Computed values

Within revPBE0, C3H5AuClN [P21/m] (at 4 GPa) is found to have a calculated minimum direct band gap of 5.100 eV.
Within HSE06, NiAg2Mn2O6 [R-3, No. 148] (remark: not the ground state) is found to have a net magnetic moment μ of 0.73 μ_B/atom.
Rb2SeI6 [Fm-3m, No. 225] was studied in HSEsol (remark: without LO-TO splitting), where its highest-frequency Γ mode without LO–TO splitting equals 191 cm⁻¹.
Ni8Al2P [Immm, No. 71] was studied in r2SCAN, where its unit cell dimension a equals 4.000 Å, its length of lattice vector b equals 5.082 Å, its cell length c equals 12.11 Å, its ρ equals 7.478 g cm⁻³, its ⟨dNN⟩ equals 2.283 Å and its minimum distance from P to its nearest neighbors equals 2.122 Å.
Within LDA, Zr4N3 [R3m, No. 160] (biaxial ε∥ = +0.8%, (0001) plane) is found to have an energy difference ΔE with respect to the unstrained lattice of 2.490 meV/atom and an average of the two in-plane principal stresses (tension taken as positive) of 3.375 GPa.
C26H26Br2N2O3 [P-1, No. 2] was studied in HISS+SOC, where its calculated minimum direct band gap equals 1.744 eV.
K2MgCl2I2 [I4/mmm, No. 139] (under an applied pressure of 1 GPa) was studied in optB88-vdW, where its calculated VBM–CBM gap equals 3.66 eV.
C26H16Se2 [P2/c] was studied in r²SCAN+D4, where its volume per atom equals 10.8 Å³/atom.
ScPtCuAl [F-43m, No. 216] was studied in HLE17, where its calculated VBM–CBM gap equals 0.00 eV.
Within PET-OMat-S (machine-learned potential), Ag2GeSiTe4 [Fmm2, No. 42] (uniaxial strain ∥ [001]: +2%) is found to have an energy difference ΔE with respect to the unstrained lattice of 0.776 meV/atom and a uniaxial normal stress (compression negative) of 0.404 GPa.
CdHg4Se3STe [C2221] (+2% biaxial strain in the (010) plane) was studied in HSEsol, where its volume per atom equals 28.9 Å³/atom.
tetragonal PbWO4 (uniaxial strain ∥ [001]: -0.5%) was studied in LDA, where its mh* (harmonic average over directions) equals 1.508 mₑ.
Within vdW-DF2, Pt2NiCu2Al5 [Cm] (remark: doubtful: it includes the strain energy of another functional's geometry) is found to have an enthalpy of formation of -0.55 eV/atom.
In2Al2PAs3 [Cmm2] (-3% biaxial strain in the (001) plane) was studied in PBEsol+D3(BJ), where its calculated VBM–CBM gap equals 0.90 eV.
Within r2SCAN, PtNi8 [I4/mmm] (spins ferromagnetic) is found to have an average DOS within approximately ±0.4 eV of the Fermi level of 1.181 states/eV per atom, a near-EF spin polarization of -74.61 % and a largest local magnetic moment (spin contribution) of 0.837 μ_B.
NaFeHfTe4 [Cm, No. 8] was studied in HISS, where its largest local magnetic moment (spin contribution) equals 2.236 μ_B.